{"formula": "NdFe₂Ge₂", "sg": "I4/mmm", "xc": "r²SCAN", "volumetric mass density [g/cm^3]": 7.59, "decomposition energy (negative if stable) [meV per atom]": 6, "total density of states (TDOS) at EF [per eV per atom]": 0.42}
{"formula": "barium manganese arsenide (BaMn₂As₂)", "sg": "I4/mmm", "xc": "r²SCAN", "volumetric mass density [g/cm^3]": 5.63, "decomposition energy (negative if stable) [meV per atom]": -182, "E_coh per atom [eV per atom]": 3.84}
{"formula": "LaNbSi", "sg": "P4/nmm", "xc": "r²SCAN", "volumetric mass density [g/cm^3]": 6.15, "decomposition energy (negative if stable) [meV per atom]": 25, "total density of states (TDOS) at EF [per eV per atom]": 0.49}
{"formula": "LiCu₄Au₃", "sg": "P4/mmm", "xc": "r²SCAN", "volumetric mass density [g/cm^3]": 12.66, "E_coh per atom [eV per atom]": 3.53, "total density of states (TDOS) at EF [per eV per atom]": 0.259}
{"formula": "calcium titanium oxide (CaTiO₃)", "sg": "R3̄", "xc": "r2SCAN+rVV10", "volumetric mass density [g/cm^3]": 3.76, "decomposition energy (negative if stable) [meV per atom]": 60, "E_coh per atom [eV per atom]": 6.59, "experiment": "CaTiO3 (perovskite, Pnma): density = 4.03 g/cm³ (293 K)"}
{"formula": "In2Se2S", "sg": "I41md", "xc": "r²SCAN", "volumetric mass density [g/cm^3]": 4.09, "decomposition energy (negative if stable) [meV per atom]": 53, "E_coh per atom [eV per atom]": 3.23}
{"formula": "Cs₃(O₂)₂", "sg": "Fdd2", "xc": "r2SCAN+rVV10", "volumetric mass density [g/cm^3]": 4.68, "decomposition energy (negative if stable) [meV per atom]": 6, "E_coh per atom [eV per atom]": 3.10}
{"formula": "Ba₉Ca₁₇PdO₂₇", "sg": "Cm", "case": "ISPIN = 1", "xc": "r2SCAN0", "volumetric mass density [g/cm^3]": 4.79}
{"formula": "ordered Hf₀.₄Ti₀.₆N", "sg": "R3̄m", "xc": "r²SCAN", "volumetric mass density [g/cm^3]": 9.12, "decomposition energy (negative if stable) [meV per atom]": 39, "E_coh per atom [eV per atom]": 6.97, "total density of states (TDOS) at EF [per eV per atom]": 0.38}
{"formula": "cadmium tetrabromoaluminate (CdAl₂Br₈)", "sg": "Pc", "xc": "r2SCAN+rVV10", "volumetric mass density [g/cm^3]": 3.92, "decomposition energy (negative if stable) [meV per atom]": -3, "E_coh per atom [eV per atom]": 3.07}
{"formula": "Fe5Al8", "sg": "I-43m", "xc": "r²SCAN", "volumetric mass density [g/cm^3]": 4.81, "decomposition energy (negative if stable) [meV per atom]": 44, "E_coh per atom [eV per atom]": 4.21, "total density of states (TDOS) at EF [per eV per atom]": 0.39}
{"formula": "LaNiIn", "sg": "P6̄2m", "xc": "r²SCAN", "volumetric mass density [g/cm^3]": 7.74, "decomposition energy (negative if stable) [meV per atom]": 41, "E_coh per atom [eV per atom]": 4.16, "total density of states (TDOS) at EF [per eV per atom]": 0.94}
{"formula": "half-Heusler NbCoSb", "xc": "r²SCAN", "volumetric mass density [g/cm^3]": 8.64, "decomposition energy (negative if stable) [meV per atom]": 159, "E_coh per atom [eV per atom]": 4.76, "total density of states (TDOS) at EF [per eV per atom]": 1.14, "experiment": "density = 8.866 g/cm³ (half-Heusler, polycrystal, from lattice constant, hot pressed at 1100 C, X-ray density)"}
{"formula": "2H-niobium diselenide", "sg": "P6₃/mmc", "xc": "r2SCAN+rVV10", "volumetric mass density [g/cm^3]": 6.22, "decomposition energy (negative if stable) [meV per atom]": -48, "E_coh per atom [eV per atom]": 5.07, "total density of states (TDOS) at EF [per eV per atom]": 0.33, "experiment": "density = 6.3 g/cm³ (2H)"}
{"formula": "SbTeSe", "sg": "C2/m", "xc": "r2SCAN+D4", "volumetric mass density [g/cm^3]": 5.90, "decomposition energy (negative if stable) [meV per atom]": 48}
{"formula": "ScMo₂O₆", "sg": "P1̄", "xc": "r2SCAN+U+rVV10", "volumetric mass density [g/cm^3]": 5.32, "decomposition energy (negative if stable) [meV per atom]": 25}
{"formula": "Cs₃Te₂₂", "sg": "I4/m", "xc": "r2SCAN+rVV10", "volumetric mass density [g/cm^3]": 5.69, "decomposition energy (negative if stable) [meV per atom]": 12, "E_coh per atom [eV per atom]": 2.57, "total density of states (TDOS) at EF [per eV per atom]": 0.25}
{"formula": "Sr₁₆SbSi₇O₃₂", "sg": "P1", "xc": "r2SCAN0", "volumetric mass density [g/cm^3]": 4.68, "decomposition energy (negative if stable) [meV per atom]": 39}
{"formula": "Na₂PdF₅", "sg": "C2/c", "xc": "r2SCAN+rVV10", "volumetric mass density [g/cm^3]": 3.75, "decomposition energy (negative if stable) [meV per atom]": 7, "E_coh per atom [eV per atom]": 3.69}
{"formula": "Ta₂PtS₇", "sg": "C2/m", "xc": "r2SCAN+D4", "volumetric mass density [g/cm^3]": 6.49, "decomposition energy (negative if stable) [meV per atom]": 37, "total density of states (TDOS) at EF [per eV per atom]": 0.06}
{"formula": "Mg₃Rh₄B₂", "sg": "P2/m", "xc": "r²SCAN", "volumetric mass density [g/cm^3]": 7.19, "decomposition energy (negative if stable) [meV per atom]": 23, "E_coh per atom [eV per atom]": 4.93, "total density of states (TDOS) at EF [per eV per atom]": 0.30}
{"formula": "Cd₁₆FeSi₁₅N₃₂", "sg": "P1", "xc": "r²SCAN", "volumetric mass density [g/cm^3]": 5.92, "decomposition energy (negative if stable) [meV per atom]": 49, "E_coh per atom [eV per atom]": 4.49}
{"formula": "CuGeAsTe", "sg": "Pca2₁", "xc": "r2SCAN+rVV10", "volumetric mass density [g/cm^3]": 5.87, "decomposition energy (negative if stable) [meV per atom]": 26, "E_coh per atom [eV per atom]": 3.50}
{"formula": "MgRh₂Te₄", "sg": "C2/m", "xc": "r²SCAN", "volumetric mass density [g/cm^3]": 6.72, "decomposition energy (negative if stable) [meV per atom]": 177, "E_coh per atom [eV per atom]": 3.54, "total density of states (TDOS) at EF [per eV per atom]": 0.59}